Simulation summary

DFT-PBEsol gives a single W adatom on Al(111) with Mn in a quarter of its top layer (remark: the added element's arrangement is assumed) a distance to the nearest Al atom (at the easiest hop's saddle) of 2.44 Å, a height above the clean surface's outermost atom (at the easiest hop's saddle) of 1.75 Å, a Bader charge (at the easiest hop's saddle) of -1.75 e and a magnitude of its Hirshfeld spin moment (at the easiest hop's saddle) of 1.26 μB.